Computed values

beta-ZnNi [Pm-3m] (-3.6% uniaxial strain along [001], other dimensions held) was studied in r2SCAN, where its theoretical energy band gap equals 0.00 eV.
monoclinic Ga₂ZnS₄ [C2] was studied in PET-MAD-S 1.6 (machine-learned potential), where its atomic volume equals 21.0 Å³/atom.
Within SCAN, ScInN2 [Pmm2] (remark: doubtful: it includes the strain energy of another functional's geometry) is found to have an enthalpy of formation of -1.03 eV/atom.
Within r2SCAN, tetragonal Zr₂PbBaO₆ [P4/mmm] is found to have a theoretical energy band gap of 3.88 eV.